When monoclinic CN2VW2 (C2, no. 5) is calculated with PET-OMAD-S (machine-learned potential), the V/N is 9.6 Å3/atom.
We ran MACE-MPA-0 (machine-learned potential) on tetragonal Hg2V (I4/mmm, no. 139) and found that its V/N is 19.7 Å3/atom.